Q: What does GGA-PBE give for LaGdV₂O₆ (space group P4/mmm, #123) (remark: not the ground state)?
A: The formation energy per atom is -2.79 eV atom⁻¹.

Q: What does GGA-PBE give for CoNiTe₂ (space group P3̄m1, #164) (-2% [0001] uniaxial strain)?
A: The average volume per atom is 17.9 Å³/atom.

Q: What does AM05 give for RbCuAlN2 (space group P-4m2) (+1% biaxial strain in the (001) plane)?
A: The density of states N(E) averaged over approximately EF ± 0.2 eV is 0.608 states/eV per atom, the electron spin polarization in an energy window around EF is 14.94 % and the maximum local spin moment is 0.154 μB.

Task: estimate the r²SCAN result for Cs₂Ni₂Cl₃I₃ (space group Cm, #8) (in the ferromagnetic phase).
Answer: calculated bandgap energy 1.53 eV

Task: estimate the GGA-PBE result for TaNbO5 (space group Immm).
Answer: unit cell dimension a 3.861 Å, b lattice parameter 7.767 Å, c-axis lattice parameter 13.16 Å, theoretical density 5.957 g cm⁻³, average nearest-neighbor distance 1.942 Å and shortest bond length from O to its first coordination sphere 1.908 Å

Task: estimate the r²SCAN result for Mg3Ag4In (space group R-3m) (+1% biaxial strain in the (0001) plane).
Answer: average volume per atom 18.6 Å³/atom

Task: estimate the DFT-LDA result for Tl₃AsSe₂S (space group Cm, #8) (+0.8% [001] uniaxial strain) (remark: doubtful: the gap is so narrow that the bands may be inverted).
Answer: effective mass of electrons 0.32 m_0

Q: What does rigid-ion Morse (force field) give for zinc oxide (space group R3̄m, #166) (in the unit cell of NiO)?
A: The bulk modulus K is 175 GPa.
When unstrained ZnO (wurtzite, P63mc) is measured, the bulk modulus is 143.58 GPa (single crystal, 293 K, adiabatic, Hill average, ultrasonic pulse).